{"formula": "chalcopyrite CuBSe2", "case": "temperature: 600, doping: 20", "xc": "r2SCAN", "conductivity effective mass at an electron concentration of 10²⁰ cm⁻³ and 600 K [m_e]": 0.49, "n-type Nv*K* at 600 K and a carrier density of 10²⁰ cm⁻³": 2.5, "peak thermoelectric power factor (PF) for electrons along the most favorable axis at 600 K with a constant relaxation time of 10 fs [μW/(cm K²)]": 49.3, "p-type conductivity mass at 600 K and a doping level of 10²⁰ cm⁻³ [m_e]": 0.77, "Fermi surface complexity factor at 600 K for a hole concentration of 10²⁰ cm⁻³": 2.1, "peak thermoelectric power factor (PF) for holes along the most favourable axis at 600 K with a constant relaxation time of 10 fs [μW/(cm K²)]": 40.1}
{"formula": "trigonal SrBeAsH", "sg": "P3m1", "case": "temperature: 600, doping: 20", "xc": "r2SCAN", "conductivity effective mass at an electron concentration of 10²⁰ cm⁻³ and 600 K [m_e]": 0.54, "n-type Nv*K* at 600 K and a carrier density of 10²⁰ cm⁻³": 4.9, "peak thermoelectric power factor (PF) for electrons along the most favorable axis at 600 K with a constant relaxation time of 10 fs [μW/(cm K²)]": 48.4, "p-type conductivity mass at 600 K and a doping level of 10²⁰ cm⁻³ [m_e]": 0.77, "Fermi surface complexity factor at 600 K for a hole concentration of 10²⁰ cm⁻³": 1.1, "peak thermoelectric power factor (PF) for holes along the most favourable axis at 600 K with a constant relaxation time of 10 fs [μW/(cm K²)]": 17.7}
{"formula": "rhombohedral InGeTe", "sg": "R-3m", "case": "temperature: 600, doping: 20", "xc": "r2SCAN", "conductivity effective mass at an electron concentration of 10²⁰ cm⁻³ and 600 K [m_e]": 0.17, "n-type Nv*K* at 600 K and a carrier density of 10²⁰ cm⁻³": 0.8, "p-type conductivity mass at 600 K and a doping level of 10²⁰ cm⁻³ [m_e]": 0.30, "Fermi surface complexity factor at 600 K for a hole concentration of 10²⁰ cm⁻³": 1.4, "two-signed Seebeck coefficient S (T = 600 K) [μV/K]": 90}
{"formula": "monoclinic PtUO4", "sg": "C2/m", "case": "temperature: 600, doping: 20", "xc": "r2SCAN", "conductivity effective mass at an electron concentration of 10²⁰ cm⁻³ and 600 K [m_e]": 11.63, "n-type Nv*K* at 600 K and a carrier density of 10²⁰ cm⁻³": 0.5, "peak thermoelectric power factor (PF) for electrons along the most favorable axis at 600 K with a constant relaxation time of 10 fs [μW/(cm K²)]": 31.9, "p-type conductivity mass at 600 K and a doping level of 10²⁰ cm⁻³ [m_e]": 1.75, "Fermi surface complexity factor at 600 K for a hole concentration of 10²⁰ cm⁻³": 3.3, "peak thermoelectric power factor (PF) for holes along the most favourable axis at 600 K with a constant relaxation time of 10 fs [μW/(cm K²)]": 89.6}